compound  case  theory  remark  maximum stable charge state, q_max [e]
CuAu-I Ga0.5Al0.5As  W_i, an ordered alloy  HSE  a lower state may be missing; a charge may not be stable; this method missed its lab check  3